InAlPSb (R3m), neutral Al vacancy, 28-atom cell / WC / calculated gap between filled and empty levels 0.000 eV
Pt2Ni, slab model of the (0001) surface, parent-cubic {111} orientation, with a thickness of about 13 Å / DFT (LDA) / work function 5.87 eV